First-principles data

[r²SCAN+rVV10] CsNO2 (space group No. 152), Ra replacing Cs, 1 in every 9 substituted: net μ_spin per cell = 1 μB, maximum local spin moment = 0.124 μB
[r²SCAN] FeCo7 (space group No. 225), Ru replacing Fe, 1 in every 4 substituted (remark: doubtful): net μ_spin per cell = 61.26 μB
[r²SCAN+D3(BJ)-ATM] ordered Sc2Cd0.5Zn0.5O4 (space group No. 216), neutral Zn-on-Sc antisite, 28 atoms/cell: net μ_spin per cell = 1 μB, maximum local spin moment = 0.168 μB
[BEEF-vdW] R-phase BiFeO3, Nb replacing Bi, 1 in every 8 substituted (remark: doubtful: the moment doesn't fit the electron count, so bands are partly filled on this k-mesh): net μ_spin per cell = 1.838 μB, maximum local spin moment = 3.744 μB
[r²SCAN+rVV10] orthorhombic YNiO3, Pd replacing Y, 1 in every 8 substituted: net μ_spin per cell = 9 μB
[GGA-PBEsol] Cu2MnSiSe4 (space group No. 121), B replacing Si, 1 in every 4 substituted: net μ_spin per cell = 19 μB, maximum local spin moment = 4.121 μB
[GGA-PBEsol] CaF2 (space group No. 225), K replacing Ca, 6.25% K doping (remark: doubtful: the moment doesn't fit the electron count, so bands are partly filled on this k-mesh): net μ_spin per cell = 0.588 μB, maximum local spin moment = 0.034 μB
[SCAN+rVV10] cubic HfV2O7 (space group No. 205), Ge replacing vanadium, 1 in every 8 substituted: net μ_spin per cell = 1 μB, maximum local spin moment = 0.113 μB